First-principles data

## Al [Fm-3m], (111) cleavage through a layer of interstitial H, hydrogen sheet concentration 29.04/nm², equivalent to 2 in each primitive planar cell, neutral supercell, split at an interlayer distance of 2.30 Å
RPBE on rescaled r2SCAN geometries results
remark: not checked against measurements; the guests by themselves already part the crystal
relaxed work of separation (both faces together): -1.215 J/m²

## SiC [P63mc], decohesion between adjacent (0001) planes, 4H, interlayer spacing 1.89 Å at the cut, complementary Si- and C-terminated faces
r²SCAN results
remark: not checked against measurements; may depend on the slab's thickness
relaxed work of separation (both faces together, in the 1×1 cell): 6.99 J/m²
rigid work of separation (both faces together, unrelaxed): 7.50 J/m²
rigid work of separation per broken bond: 3.84 eV

## Cu [Fm-3m], (111) cleavage through a layer of interstitial H, 1 H per 3 primitive in-plane unit cells (planar density 6.03 × 10¹⁴ cm⁻²), electrically neutral cell, fracture plane between layers initially 2.06 Å apart
r2SCAN+rVV10 on r2SCAN geometries results
remark: not checked against measurements
relaxed work of separation (both faces together): 3.00 J/m²

## WSi2 [I4/mmm], cleavage on the (001) plane, C11b structure, cut between atomic planes 1.32 Å apart, with Si outermost on both sides
r2SCAN+rVV10 on r2SCAN geometries results
remark: not checked against measurements
relaxed work of separation (both faces together, in the 1×1 cell): 5.93 J/m²
rigid work of separation (both faces together, unrelaxed): 6.01 J/m²
peak traction (in rigid separation, estimated at r2SCAN's peak opening): 38.8 GPa

## Pt [Fm-3m], decohesion between adjacent (111) planes, fracture between adjacent planes of atoms initially 2.27 Å apart
RPBE on rescaled r2SCAN geometries results
remark: not checked against measurements
relaxed work of separation (both faces together, in the 1×1 cell): 2.55 J/m²
rigid work of separation (both faces together, unrelaxed): 2.56 J/m²
peak traction (in rigid separation, estimated at r2SCAN's peak opening): 23.0 GPa

## NbC [Fm-3m], decohesion between adjacent (111) planes, stepped cut, 6.34 Å × 6.34 Å cell with a cell angle of 60°
RPBE on rescaled r2SCAN geometries results
remark: not checked against measurements
relaxed work of separation (both faces together, for the lowest structure found in r2SCAN): 5.10 J/m²

## TaN [P-6m2], decohesion between adjacent (11-20) planes, WC-type, stepped cleavage, 2.88 × 10.17 Å surface cell
RPBE on rescaled r2SCAN geometries results
remark: not checked against measurements
relaxed work of separation (both faces together, for the lowest structure found in r2SCAN): 5.09 J/m²

## In [I4/mmm], decohesion between adjacent (101) planes, body-centred tetragonal structure, cut between atomic planes 2.72 Å apart
r2SCAN+rVV10 on r2SCAN geometries results
remark: not checked against measurements; in r2SCAN the structure is unstable, or nearly so, even before it's strained
relaxed work of separation (both faces together, in the 1×1 cell): 1.036 J/m²
rigid work of separation (both faces together, unrelaxed): 1.036 J/m²
peak traction (in rigid separation, estimated at r2SCAN's peak opening): 5.13 GPa

## Al2Pt [Fm-3m], decohesion between adjacent (100) planes, fluorite-type structure, with a stepped cut in a cell of 4.17 × 8.34 Å
r2SCAN+rVV10 on r2SCAN geometries results
remark: not checked against measurements
relaxed work of separation (both faces together, for the lowest structure found in r2SCAN): 3.85 J/m²

## TiN [Fm-3m], decohesion between adjacent (100) planes, cleaved between atomic layers 2.12 Å apart, each surface terminated by both Ti and N
RPBE on rescaled r2SCAN geometries results
remark: not checked against measurements
relaxed work of separation (both faces together, in the 1×1 cell): 2.06 J/m²
rigid work of separation (both faces together, unrelaxed): 2.71 J/m²
peak traction (in rigid separation, estimated at r2SCAN's peak opening): 26.8 GPa

## Ir [Fm-3m], decohesion between adjacent (111) planes, fracture between adjacent planes of atoms initially 2.22 Å apart
PBEsol on rescaled r2SCAN geometries results
remark: not checked against measurements
relaxed work of separation (both faces together, in the 1×1 cell): 5.34 J/m²
rigid work of separation (both faces together, unrelaxed): 5.42 J/m²
peak traction (in rigid separation, estimated at r2SCAN's peak opening): 45.1 GPa

## PbTe [Fm-3m], decohesion between adjacent (110) planes, cleaved with a step, in-plane cell dimensions 6.54 × 9.24 Å
r²SCAN results
remark: not checked against measurements
relaxed work of separation (both faces together, for the lowest structure found in r2SCAN): 0.592 J/m²

## Ga2O3 [C2/m], decohesion between adjacent (-201) planes, monoclinic β-Ga₂O₃ type, a > c > b, β = 104°, non-planar cut, two Ga-terminated faces interlocking by 0.03 Å
PBEsol on rescaled r2SCAN geometries results
remark: not checked against measurements
relaxed work of separation (both faces together, in the 1×1 cell): 1.569 J/m²

## Co [P63/mmc], decohesion at a (0001) layer of silicon atoms substituting for cobalt, 1 Si per 4 primitive in-plane unit cells (planar density 4.78 × 10¹⁴ cm⁻²), electrically neutral cell, fracture plane between layers initially 1.98 Å apart
r2SCAN on rescaled PBEsol geometries results
remark: not checked against measurements
relaxed work of separation (both faces together): 3.94 J/m²

## Al3V [I4/mmm], decohesion between adjacent (001) planes, D022 structure, cut between atomic planes 2.06 Å apart, with Al outermost on one side and V and Al on the other
PBEsol on rescaled r2SCAN geometries results
remark: not checked against measurements; may be of another magnetic state
relaxed work of separation (both faces together, in the 1×1 cell): 4.40 J/m²
rigid work of separation (both faces together, unrelaxed): 4.58 J/m²
peak traction (in rigid separation, estimated at r2SCAN's peak opening): 28.5 GPa

## CaF2 [Fm-3m], cleavage on the (311) plane, fluorite-type structure, a corrugated cut whose sides interlock by 0.82 Å, with F outermost on both sides
r2SCAN+rVV10 on r2SCAN geometries results
remark: not checked against measurements
relaxed work of separation (both faces together, in the 1×1 cell): 1.952 J/m²

## ZnS [F-43m], decohesion between adjacent (110) planes, cleaved between atomic layers 1.91 Å apart, each surface terminated by both Zn and S
PBEsol on rescaled r2SCAN geometries results
remark: not checked against measurements
relaxed work of separation (both faces together, in the 1×1 cell): 1.054 J/m²
rigid work of separation (both faces together, unrelaxed): 1.85 J/m²
peak traction (in rigid separation, estimated at r2SCAN's peak opening): 13.8 GPa

## MgF2 [P42/mnm], decohesion between adjacent (101) planes, tetragonal rutile structure, split between adjacent fluorine planes spaced 1.00 Å apart
r²SCAN results
remark: not checked against measurements
relaxed work of separation (both faces together, in the 1×1 cell): 1.83 J/m²
rigid work of separation (both faces together, unrelaxed): 2.15 J/m²
peak traction (in rigid separation): 17.9 GPa
opening at the peak traction: 0.41 Å
rigid work of separation per broken bond: 0.85 eV

## AlFe [Pm-3m], decohesion between adjacent (100) planes, cut between atomic planes 1.42 Å apart, with Fe outermost on one side and Al on the other, reconstructed in a cell of 2.84 × 5.68 Å
r2SCAN+rVV10 on r2SCAN geometries results
remark: not checked against measurements
relaxed work of separation (both faces together, for the lowest structure found in r2SCAN): 5.43 J/m²

## Fe [Im-3m], cleavage through a sheet of Sn on Fe sites in the (110) plane, 4.55 Sn per nm² or 1 per 4 primitive cells of the plane, neutral cell, cut between atomic planes 1.97 Å apart
r2SCAN+rVV10 on rescaled PBEsol geometries results
remark: not checked against measurements
relaxed work of separation (both faces together): 4.32 J/m²

## Be [P63/mmc], decohesion between adjacent (10-11) planes, fracture between adjacent planes of atoms initially 1.43 Å apart
r2SCAN+rVV10 on r2SCAN geometries results
remark: not checked against measurements
relaxed work of separation (both faces together, in the 1×1 cell): 4.24 J/m²
rigid work of separation (both faces together, unrelaxed): 4.35 J/m²
peak traction (in rigid separation, estimated at r2SCAN's peak opening): 38.1 GPa

## Al2O3 [R-3c], decohesion between adjacent (01-12) planes, corundum structure, cleaved between layers 1.35 Å apart, both surfaces O-terminated
r2SCAN+rVV10 on r2SCAN geometries results
remark: not checked against measurements
relaxed work of separation (both faces together, in the 1×1 cell): 4.37 J/m²
rigid work of separation (both faces together, unrelaxed): 5.47 J/m²
peak traction (in rigid separation, estimated at r2SCAN's peak opening): 44.4 GPa

## Sb2Te3 [R-3m], decohesion between adjacent (0001) planes, tetradymite structure, cut between atomic planes 2.98 Å apart, with Te outermost on both sides
rev-vdW-DF2 on rescaled r2SCAN+rVV10 geometries results
remark: not checked against measurements
relaxed work of separation (both faces together, in the 1×1 cell): 0.359 J/m²
rigid work of separation (both faces together, unrelaxed): 0.357 J/m²
peak traction (in rigid separation, estimated at r2SCAN+rVV10's peak opening): 1.44 GPa

## Ru [P63/mmc], (0001) cleavage through a layer of interstitial H, hydrogen sheet concentration 31.58/nm², equivalent to 2 in each primitive planar cell, neutral supercell, split at an interlayer distance of 2.13 Å
RPBE on rescaled r2SCAN geometries results
remark: not checked against measurements
relaxed work of separation (both faces together): 0.384 J/m²